DFT results

K₃LaBi₂S₆ (space group C2/m, monoclinic); r2SCAN+rVV10; mean energy of the filled bismuth 6s states measured from the valence band edge: -9.38 eV; n(Bi 6p) per atom summed over filled states: 2.1; n(S 3p) per atom summed over filled states: 4.9; mean energy of the filled sulfur 3p states measured from the valence band edge: -1.47 eV
YMg₂Au (space group Cmcm, orthorhombic); r2SCAN; interband imaginary permittivity ε″ at 3 eV: 4.7; interband imaginary permittivity ε″ at 5 eV: 4.9
NaYbSe₂ (space group R3̄m, rhombohedral); r2SCAN; size of the spin moment per ytterbium atom with spin-orbit interaction included: 0.59 μB
GdLuHg₂ (space group P4/mmm, tetragonal); r2SCAN; Lu NQCC (absolute value): 273 MHz; frequency of the uppermost Lu NQR line: 58.4 MHz
Cr₂N (space group Pbcn, orthorhombic); r2SCAN; net magnetic moment μ: 0.0 μB per atom
Ba₂CuAuN (space group P4/mmm, tetragonal); r2SCAN+rVV10; worst-axis ρ_0λ: 21.9 ×10⁻¹⁶ Ω m²
C12H18O2 (space group P-1); r2SCAN+rVV10; effective electron mass along a direction 4° from [010]: 2.1 m₀; effective electron mass at 14° to the a* axis: 14 m₀; electron m* at 14° relative to the a–b plane normal: 36 m₀
Na₃Pm₂BiTe₆ (space group C2/m, monoclinic); r2SCAN+rVV10; heat of formation: -1.3 eV/atom